First-principles data

Within ωB97X-D3(BJ), an intermediate of the gas-phase ligand exchange Cu(iPr-amd) + SiH3N(CH3)2 → Cu(N(CH3)2) + SiH3N(C(CH3)(NCH(CH3)2))(CH(CH3)2) (singlet, with both the old and the new bonds; iPr-amd: N,N'-diisopropylacetamidinate) is found to have a distance between the Si and N atoms that become bonded in the reaction of 1.93 Å and a MBO of the Si–N bond that forms in the reaction of 0.66.
Within B3LYP-D4/C-PCM, the second intermediate in the aqueous cleavage of the Si-N bond of SiF3-NHSiH3 (a cluster model of silicon nitride) by HF with H3O⁺ (3 further explicit waters, etchant at 1 mol/L, its parts already together, associative path; at this point: adduct) is found to have a silicon–nitrogen separation along the bond to the leaving group of 1.917 Å.
Within B3LYP-D4/C-PCM, the third transition state in the aqueous cleavage of the Si-N bond of Si(OH)2-NH in the ring Si(OH)2NH(SiH2NH)2 (a cluster model of silicon nitride) by water (helped by H3PO4) (3 further explicit waters, etchant at 1 mol/L, associative path; at this point: H transfer) is found to have a silicon–nitrogen separation along the bond to the leaving group of 1.801 Å and an imaginary frequency magnitude of 646 cm-1.
Within B3LYP-D4/C-PCM, INT2 for Si–N bond cleavage in Si(NH<sub>2</sub>)<sub>3</sub>-N(CH<sub>3</sub>)<sub>2</sub> (SiCN cluster model) by aqueous OH⁻ (3 further explicit waters, etchant at 1 mol/L, associative path; at this point: adduct) is found to have a silicon–nitrogen separation along the bond to the leaving group of 2.170 Å, an interatomic distance between Si and O in the new bond of 1.755 Å and an angle subtended at the central atom by the added group and the leaving group of 178 deg.
the gas-phase ligand exchange SiH3N(CH3)2 + Al(C2H5)3 → SiH3CH2CH3 + Al(N(CH3)2)(C2H5)2 was studied in ωB97X-D3(BJ), where its Si–N interatomic distance for the bond that reacts in the first reactant equals 1.72 Å, its Mayer bond index for the Si-N bond that reacts in the first reactant equals 1.11, its q(Si) (Hirshfeld, reactant 1) equals 0.34 e, its second reactant's reacting Al–C bond length equals 1.96 Å, its Mayer bond order of the second reactant's reacting aluminum–carbon bond equals 1.03 and its q<sub>Hirshfeld</sub>(Al) in reactant 2 equals 0.57 e.
Within B3LYP-D4/C-PCM, the third intermediate in the aqueous cleavage of the Si-N bond of Si(NH2)2F-NH2 (a cluster model of silicon nitride) by water (helped by H3PO4) (3 further explicit waters, etchant at 1 mol/L, associative path; at this point: adduct) is found to have a silicon–nitrogen separation along the bond to the leaving group of 1.955 Å, an interatomic distance between Si and O in the new bond of 1.639 Å and an angle subtended at the central atom by the added group and the leaving group of 88 deg.
Within B3LYP-D4/C-PCM, the first Si-N cleavage intermediate (silicon nitride cluster model Si(NH<sub>2</sub>)<sub>2</sub>(OH)-N(SiH<sub>3</sub>)<sub>2</sub>, etchant HF, aqueous) (3 further explicit waters, etchant at 1 mol/L, associative path; at this point: adduct) is found to have a silicon–nitrogen separation along the bond to the leaving group of 1.763 Å, an interatomic distance between Si and F in the new bond of 1.714 Å and an angle subtended at the central atom by the added group and the leaving group of 96 deg.
Within B3LYP-D4/C-PCM, the fourth intermediate in the aqueous cleavage of the Si-N bond of Si(OSiH3)(NH2)2-NHSiH3 (a cluster model of silicon oxynitride) by water (helped by H3PO4) (3 further explicit waters, etchant at 1 mol/L, associative path; at this point: adduct) is found to have a silicon–nitrogen separation along the bond to the leaving group of 1.812 Å.
Within B3LYP-D4/C-PCM, the fourth transition state in the aqueous cleavage of the Si-N bond of Si(NH2)3-NHSiH3 (a cluster model of silicon nitride) by water (3 further explicit waters, in pure water, associative path; at this point: Si-N breaks) is found to have a silicon–nitrogen separation along the bond to the leaving group of 2.538 Å and an imaginary frequency magnitude of 130 cm-1.
Within B3LYP-D4/C-PCM, the second intermediate species in Si–N bond rupture through attack of H<sub>2</sub>PO<sub>4</sub>⁻ on Si(NH<sub>2</sub>)<sub>3</sub>-N(SiH<sub>3</sub>)<sub>2</sub> (a molecular model of silicon nitride) in aqueous medium (3 further explicit waters, etchant at 1 mol/L, associative path; at this point: adduct) is found to have a silicon–nitrogen separation along the bond to the leaving group of 2.070 Å, an interatomic distance between Si and O in the new bond of 1.670 Å and an angle subtended at the central atom by the added group and the leaving group of 89 deg.
the second activated complex formed as HF acts with H<sub>3</sub>O⁺ to break the Si–N bond of Si(NH<sub>2</sub>)<sub>3</sub>-NHBH<sub>2</sub> (a cluster mimicking SiBN) in aqueous solution (3 further explicit waters, etchant at 1 mol/L, its parts already together, associative path; at this point: H transfer) was studied in B3LYP-D4/C-PCM, where its silicon–nitrogen separation along the bond to the leaving group equals 1.752 Å and its imaginary frequency magnitude equals 494 cm-1.
the fourth intermediate in the aqueous cleavage of the Si-N bond of Si(NH2)2(OH)-NHSiH3 (a cluster model of silicon nitride) by water (helped by F⁻) (3 further explicit waters, etchant at 1 mol/L, associative path; at this point: adduct) was studied in B3LYP-D4/C-PCM, where its silicon–nitrogen separation along the bond to the leaving group equals 2.068 Å.
Within B3LYP-D4/C-PCM, the first transition state in the aqueous cleavage of the Si-N bond of Si(NH2)2-NH in the ring Si(NH2)2NH(SiH2NH) (a cluster model of silicon nitride) by OH⁻ (3 further explicit waters, etchant at 1 mol/L, associative path; at this point: Si-O forms and H transfer) is found to have a silicon–nitrogen separation along the bond to the leaving group of 1.755 Å, an imaginary frequency magnitude of 95 cm-1, a Si-O distance (forming bond) of 2.297 Å and a bond angle between the attacking and departing groups of 85 deg.
Within B3LYP-D4/C-PCM, the first intermediate in the aqueous cleavage of the Si-N bond of SiF3-NH2 (a cluster model of silicon nitride) by water (3 further explicit waters, in pure water, associative path; at this point: adduct) is found to have a silicon–nitrogen separation along the bond to the leaving group of 1.713 Å, an interatomic distance between Si and O in the new bond of 1.871 Å and an angle subtended at the central atom by the added group and the leaving group of 91 deg.
Within B3LYP-D4/C-PCM, the second transition state in the aqueous cleavage of the Si-N bond of Si(CH3)2(NH2)-NHSiH3 (a cluster model of SiCN) by F⁻ (3 further explicit waters, etchant at 1 mol/L, associative path; at this point: Si-N breaks and H transfer) is found to have a silicon–nitrogen separation along the bond to the leaving group of 2.026 Å and an imaginary frequency magnitude of 1081 cm-1.
Within B3LYP-D4/C-PCM, the second transition state in the aqueous cleavage of the Si-N bond of Si(NH2)F2-NHSiH3 (a cluster model of silicon nitride) by HF (3 further explicit waters, etchant at 1 mol/L, associative path; at this point: Si-O forms) is found to have a silicon–nitrogen separation along the bond to the leaving group of 1.713 Å, an imaginary frequency magnitude of 82 cm-1, a Si-O distance (forming bond) of 2.855 Å and a bond angle between the attacking and departing groups of 174 deg.
the sixth transition state in the aqueous cleavage of the Si-N bond of Si(NHSiH3)2F-NHSiH3 (a cluster model of silicon nitride) by water (helped by H3PO4) (3 further explicit waters, etchant at 1 mol/L, associative path; at this point: Si-O breaks and H transfer) was studied in B3LYP-D4/C-PCM, where its silicon–nitrogen separation along the bond to the leaving group equals 1.980 Å and its imaginary frequency magnitude equals 591 cm-1.
the first transition state in the aqueous cleavage of the Si-N bond of Si(NH2)2F-NHSiH3 (a cluster model of silicon nitride) by water (no further explicit waters, etchant at 1 mol/L, associative path; at this point: Si-O forms and H transfer) was studied in B3LYP-D4/C-PCM, where its silicon–nitrogen separation along the bond to the leaving group equals 1.712 Å, its imaginary frequency magnitude equals 1367 cm-1, its Si-O distance (forming bond) equals 2.169 Å and its bond angle between the attacking and departing groups equals 84 deg.
Within B3LYP-D4/C-PCM, the first activated complex formed as HCl breaks the Si–N bond of Si(NH<sub>2</sub>)<sub>2</sub>F–NHSiH<sub>3</sub> (a cluster mimicking silicon nitride) in aqueous medium (3 further explicit waters, etchant at 1 mol/L, its parts already together, associative path; at this point: Si-O forms) is found to have a silicon–nitrogen separation along the bond to the leaving group of 1.693 Å, an imaginary frequency magnitude of 66 cm-1, a Si-O distance (forming bond) of 2.579 Å and a bond angle between the attacking and departing groups of 80 deg.
the seventh intermediate in the aqueous cleavage of the Si-N bond of Si(NH2)3-NH2 (a cluster model of silicon nitride) by water (helped by H2PO4⁻) (3 further explicit waters, etchant at 1 mol/L, associative path; at this point: adduct) was studied in B3LYP-D4/C-PCM, where its silicon–nitrogen separation along the bond to the leaving group equals 1.996 Å, its interatomic distance between Si and O in the new bond equals 1.660 Å and its angle subtended at the central atom by the added group and the leaving group equals 88 deg.
Within B3LYP-D4/C-PCM, the third transition state in the aqueous cleavage of the Si-N bond of Si(NH2)F2-N(SiH3)2 (a cluster model of silicon nitride) by acid hydrolysis with H3O⁺ (3 further explicit waters, etchant at 1 mol/L, associative path; at this point: H transfer) is found to have a silicon–nitrogen separation along the bond to the leaving group of 1.808 Å and an imaginary frequency magnitude of 1022 cm-1.
Within B3LYP-D4/C-PCM, the third transition state in the aqueous cleavage of the Si-N bond of Si(NH2)3-NHSi(OH)3 (a cluster model of silicon nitride) by HF with H3O⁺ (3 further explicit waters, etchant at 1 mol/L, its parts already together, associative path; at this point: H transfer) is found to have a silicon–nitrogen separation along the bond to the leaving group of 1.785 Å and an imaginary frequency magnitude of 718 cm-1.
the first activated complex formed as NH<sub>3</sub> breaks the Si–N bond of Si(OH)<sub>3</sub>–NHSiH<sub>3</sub> (a cluster mimicking silicon nitride) in aqueous medium (3 further explicit waters, etchant at 1 mol/L, associative path; at this point: Si-O forms and H transfer) was studied in B3LYP-D4/C-PCM, where its silicon–nitrogen separation along the bond to the leaving group equals 1.730 Å, its imaginary frequency magnitude equals 433 cm-1, its Si-O distance (forming bond) equals 1.965 Å and its bond angle between the attacking and departing groups equals 88 deg.
the third intermediate in the aqueous cleavage of the Si-N bond of Si(NH2)2(OH)-NHSiH3 (a cluster model of silicon nitride) by water (helped by acetic acid) (3 further explicit waters, etchant at 1 mol/L, associative path; at this point: adduct) was studied in B3LYP-D4/C-PCM, where its silicon–nitrogen separation along the bond to the leaving group equals 1.731 Å.